Within r²SCAN, trigonal MgO$_6$SnTe in P321, No. 150 is found to have an rms displacement of O along c at 298 K of 0.077 Å and a r.m.s. amplitude of thermal vibration of O transverse to the c-axis at T = 298 K of 0.072 Å.

monoclinic Cd$_3$SeTe$_2$ in Cc, No. 9 was studied in r²SCAN + SOC (remark: The undoped crystal's own electrons and holes change the coefficient by 10 μV/K or more up to 10¹⁸ per cm³ at 900 K, and the second set's often at heavier doping and lower temperature too. Those values hang on the gap, and on giving electrons and holes the same relaxation time. r2SCAN usually makes a gap too narrow. HSE06 gives these bands a gap of 1.23 eV), where its σ/τ at zero doping and T = 600 K equals 0.00062 ×10¹⁸ per Ω m s and its σ/τ at zero doping and T = 900 K equals 0.020 ×10¹⁸ per Ω m s.

Mobile electrons in rhombohedral B$_2$BaO$_4$ in R-3c, No. 167 was studied in r²SCAN + SOC, where its S at carrier concentration 1e+18 cm⁻³ and T = 900 K equals -572 μV/K, its S at carrier concentration 1e+19 cm⁻³ and T = 900 K equals -375 μV/K, its S at carrier concentration 1e+20 cm⁻³ and T = 900 K equals -185 μV/K and its S at carrier concentration 1e+21 cm⁻³ and T = 900 K equals -48 μV/K.

monoclinic PdSe$_3$Si in C2/m, No. 12 (absolute temperature 300 K) was studied in r²SCAN+rVV10, where its phonon thermal conductivity (κ$_{ph}$) equals 8.9 W/(m·K), its κ$_{lat}$ without phonon-isotope scattering equals 9.5 W/(m·K), its lattice thermal conductivity of a polycrystal with 100 nm grains equals 5.7 W/(m·K), its lattice heat diffusivity equals 5.7 mm²/s, its constant-volume heat capacity equals 1.58 MJ/(m³ K) and its heat-capacity-weighted phonon–phonon linewidth in per cent of frequency equals 0.74.

Within r²SCAN, tetragonal GaO in P4$_1$2$_1$2, No. 92 is found to have a maximum longitudinal piezoelectric stress coefficient of 0.00 C m⁻², a maximum longitudinal piezoelectric coefficient d$_{33}$* of 0.0 pC/N, a max. piezo charge constant d (shear mode) of 2.4 pC/N, an absolute value of the hydrostatic piezoelectric charge coefficient of 0.0 pC/N, a maximum longitudinal piezoelectric voltage coefficient of 0.0 mV m/N and a highest electromechanical coupling constant K² (thickness mode) of 0.0 %.

orthorhombic O$_5$Ta$_2$ in Cmcm, No. 63 (absolute temperature 600 K) was studied in r²SCAN, where its wavenumber below which modes carry 50% of the heat in a polycrystal with 100 nm grains equals 66 cm-1 and its wavenumber below which modes carry 90% of the heat in a polycrystal with 100 nm grains equals 402 cm-1.

Within r²SCAN+rVV10, orthorhombic BrLuS in Pmmn, No. 59 is found to have a c$_v$ at 298 K of 0.246 J/(g K).

Within r²SCAN, Rh2O3(II)-type In$_2$O$_3$ is found to have an electronic dielectric constant of 4.68, an ionic dielectric constant of 8.86, a RI of 2.16, an optical anisotropy Δn of 0.018, a sub-bandgap reflectance of 0.135 and an α$_{el}$ of 8.12 Å³ per formula unit. In experiments on In2O3 (Ia-3), the refractive index is 2.1. In experiments on In2O3 (bixbyite, Ia-3), the electronic permittivity is 4.6.

Within r²SCAN, Ba3GeO5 in P-43m is found to have a largest component of the Pockels tensor of 6.40 pm/V, a maximum n³r of 40.6 pm/V, a maximum n³r/ε with ε along the applied field of 2.55 pm/V and a RI of 1.851. Experiment gives Ba3GeO5 (tetragonal) a refractive index of 1.9 (at 589 nm, least principal value).

Within r²SCAN, Na2ThF6 in P321 is found to have a Na-projected ⟨ω$_{ph}$⟩ of 174 cm-1, a Th-projected ⟨ω$_{ph}$⟩ of 130 cm-1 and a F-projected ⟨ω$_{ph}$⟩ of 267 cm-1.

Within r²SCAN, orthorhombic CuNiS$_3$Sb in P2$_1$2$_1$2$_1$, No. 19 (remark: without LO-TO splitting) is found to have a top zone-centre optical mode of 362 cm-1.

Within r²SCAN + SOC, valence-band holes in trigonal AsGeTe$_3$ in P-31m, No. 162 (remark: The undoped crystal's own electrons and holes change the coefficient by 10 μV/K or more up to 10¹⁹ per cm³ at 600 K and up to 10²⁰ at 900 K, and the second set's often at heavier doping and lower temperature too. Those values, of which some even have their sign reversed, hang on the gap, and on giving electrons and holes the same relaxation time. r2SCAN usually makes a gap too narrow. HSE06 gives these bands a gap of 0.53 eV) is found to have a S at carrier concentration 1e+18 cm⁻³ and T = 600 K of 9 μV/K, a S at carrier concentration 1e+19 cm⁻³ and T = 600 K of 382 μV/K, a S at carrier concentration 1e+20 cm⁻³ and T = 600 K of 222 μV/K and a S at carrier concentration 1e+21 cm⁻³ and T = 600 K of 66 μV/K.